First-principles data

| Formula | Space group | Functional | Lowest direct band-to-band transition energy minus band gap in DD-r2SCANH [eV] |
|---|---|---|---|
| Zn2NI | Pnma | DD-r²SCANH with spin-orbit coupling | 0.06 |
| SiTeS | P2$_{1}$/c, no. 14 | DD-r²SCANH with spin-orbit coupling | 0.09 |
| Hf$_{3}$GeO$_{8}$ | I$\bar{4}$2m, no. 121 | DD-r²SCANH with spin-orbit coupling | 0.15 |
| Ag$_{2}$S$_{3}$ | Fdd2, no. 43 | DD-r²SCANH with spin-orbit coupling | 0.06 |
| AgAl3As2Te2 | P-4m2 | DD-r²SCANH with spin-orbit coupling | 0.03 |
| Sr$_{2}$Ca$_{2}$Bi$_{2}$O | I4/mmm, no. 139 | DD-r²SCANH with spin-orbit coupling | 0.13 |
| PbBi$_{2}$Nb$_{2}$O$_{9}$ | Cmc2$_{1}$, no. 36 | DD-r²SCANH with spin-orbit coupling | 0.45 |
| AgHg2GaS4 | Pmn21 | DD-r²SCANH with spin-orbit coupling | 0.00 |
| rock-salt CaPo | - | DD-r²SCANH with spin-orbit coupling | 0.55 |
| CaB$_{2}$C$_{2}$ | I4/mcm, no. 140 | DD-r²SCANH | 0.50 |
| Cd$_{2}$Si$_{2}$As$_{3}$P | C2, no. 5 | DD-r²SCANH with spin-orbit coupling | 0.00 |
| RbLiCdTe$_{2}$ | I$\bar{4}$m2, no. 119 | DD-r²SCANH with spin-orbit coupling | 0.00 |
| Zn2GaO2N | P63mc | DD-r²SCANH with spin-orbit coupling | 0.00 |
| SrLaMgTaO$_{6}$ | Pc, no. 7 | DD-r²SCANH with spin-orbit coupling | 0.00 |
| LaBiO3 | R3c | DD-r²SCANH with spin-orbit coupling | 0.07 |
| Li$_{3}$Nb$_{3}$TeO$_{12}$ | R3, no. 146 | DD-r²SCANH with spin-orbit coupling | 0.10 |